Simulation summary

r²SCAN+rVV10 predicts that MgCdS2 (space group I-42d) has a modulus of rigidity (G) of 18 GPa and a tensile modulus of 50 GPa.
r2SCAN meta-GGA gives Os4GeSi3 (space group P2_1) a volume of 13.8 Å³ per atom.
r2SCAN meta-GGA predicts that Zr9Sn4C6 (space group R-3m) has a volume of 16.9 Å³ per atom.
r2SCAN meta-GGA predicts that InRe3N6 (space group P-62m) has a net magnetization of 0.00 μ_B/atom.